DFT results

HSE06 on r2SCAN geometries predicts that a Zn atom (bonded to 4 O; 3.74 Å from the defect) at an O vacancy holding one H (charge +1; as H on metal; the missing O was bonded to 1 In, 1 Ga and 1 Zn; nearest metals Ga at 1.8 Å, Zn at 2.1 Å, In at 2.4 Å, Zn at 3.0 Å and Ga at 3.5 Å) in amorphous InGaZnO₄ (a-InGaZnO₄) (remark: such values missed their lab check; a learned potential made the glass; includes a lasting rearrangement of the glass) has a quadrupole coupling C_Q of ⁶⁷Zn of -16.6 MHz.
r2SCAN+rVV10//rev-vdW-DF2 gives Ru(CO)₂* dissociation into Ru(CO)* and CO* on Ru(0001) (remark: this method puts whole depositions too far uphill) a reaction energy (each species adsorbed separately) of 0.25 eV.
r2SCAN on HSE06 geometries predicts that a nitrogen–gallium divacancy in wurtzite gallium nitride in P6₃mc (charge -1, spin 1/2, about C1 symmetry) has a net spin on all the Ga atoms of -0.02 electrons and a net spin on all the N atoms of 1.02 electrons.
ωB97M-V//ωB97X-D3(BJ) predicts that gaseous AsO(OH) (name: hydroxooxoarsenic) (remark: not checked against measurements) has a vertical ionization energy of 10.78 eV, an adiabatic ionization energy of 10.48 eV, a vertical electron affinity of 0.60 eV, an adiabatic electron affinity of 0.90 eV and an anion vertical detachment energy of 1.10 eV.